Calculated properties

* free-standing HfO₂ slab (parent phase: tetragonal P42/nmc, orientation: (110), cation layers: 6), indexed on a 3.6 × 3.6 × 5.2 Å cell, with 1 HCl taken up on each face per 26 Å² cell: r2SCAN+rVV10 (remark: not checked against measurements; the film left that phase as it relaxed, and what it became depends on the search) mean bond distance from surface O to its 4 nearest-neighbor cations 2.20 Å, Bader partial charge averaged over surface oxygen atoms bridging 4 cations -1.35 e, mean surface M–(μ_2-OH) distance 2.12 Å, average Bader charge per surface OH group with 2 cation neighbors -0.66 e
* free-standing Hf₀.₅Zr₀.₅O₂ slab (parent phase: tetragonal P42/nmc, orientation: (110), cation layers: 6), indexed on a 3.6 × 3.6 × 5.2 Å cell, Hf and Zr in alternate planes, with 3 H2O taken up on each face per 26 Å² cell: r2SCAN+rVV10 (remark: not checked against measurements; some molecules are loosely bound and turn easily; sensitive to the arrangement of H) average bond length of 4-fold coordinated O at the surface with the higher vacuum level 2.23 Å, avg. O Bader charge (bound to 4 cations, higher-E_vac face) -1.33 e, ⟨d(OH–cation)⟩ for OH shared by 2 cations (higher-vacuum-level surface) 2.21 Å, mean q_Bader of OH bound to 2 cations (face with higher E_vac) -0.68 e, mean Bader charge of H2O bound to no cations (at the face with the higher vacuum level) -0.02 e